DFT results

crystal; space group; system; theory; WF [eV]
Er3Mn2Co7(10-14); R-3m, rhombohedral; -; r²SCAN; 3.2
CrAu4(110); I4/m, tetragonal; -; r2SCAN+rVV10; 5.0
SrAu2Ga2(100); P4/nmm, tetragonal; -; r²SCAN; 3.8
IrB; P-6m2; (11-21) surface; PBEsol; 5.1
CrGe(201); P213, cubic; -; r²SCAN; 4.5
Hf5Si3; P63/mcm; (11-22) surface; r2SCAN+rVV10; 3.9
LiMgPtSb; F-43m; (110) surface; r2SCAN+rVV10; 2.6
Ti2TcOs; Fm-3m; (111) surface; r²SCAN; 3.8
Pd7In5; C2/m; (001) surface; r²SCAN; 4.0
YZr4N6(154); Cmcm, orthorhombic; -; r²SCAN; 2.7
Mn4Fe3Al(31-2); C2/m, monoclinic; -; r²SCAN; 4.5
orthorhombic V2C(111); -; -; LDA; 3.9
Au2TlSb2(40-1); C2/m, monoclinic; -; r2SCAN+rVV10; 4.3
Mg3RhSn(130); Cmcm, orthorhombic; -; PBEsol; 3.9
NbRh(20-1); P2/m, monoclinic; -; r²SCAN; 4.4
Y2Ru2Ga(013); Immm, orthorhombic; -; r²SCAN; 3.6